DFT results

crystal & case & method & remark & result \\
\hline
the gas-phase dissociative ionization e⁻ + SiCl3 → SiCl2 + Cl⁺ + 2 e⁻ & - & CCSD(T)//ωB97X-D3(BJ) & not checked against measurements & thermodynamic energy threshold E_thr at 0 K 15.67 eV \\
clean C54-TiSi2(001) slab & surface Ti atom (bonded to H and 7 Si, and to C and Al of the adsorbate; 0.1 Å above the adsorbate-free surface's top heavy atom) beside intact adsorbed AlMe2Cl, surface concentration Γ = 0.64 nm⁻² & RPBE ΔSCF on r²SCAN+rVV10 geometries & its lab check passed, but had no case like this; the thin slab distorts; the surface is metastable, as it has a lower form; its calibration, in a metal, may not carry over; at best metastable, as a reacted form is lower & binding energy Eb of the titanium 2p3/2 level with respect to the Fermi energy after calibration to one experimental line 454.05 eV \\